Computed values

| crystal | symmetry | system | functional | remark | result |
|---|---|---|---|---|---|
| RuNi$_4$ | I4/m | - | BLYP | doubtful: it includes the strain energy of another functional's geometry | formation enthalpy 0.11 eV/atom |
| VMoC | Pca2$_1$ | substitutional sulfur on the carbon site, 1/8 substitution | r2SCAN+SOC | doubtful: it includes the strain energy of another functional's geometry | substitution energy E$_{sub}$ 1.26 eV |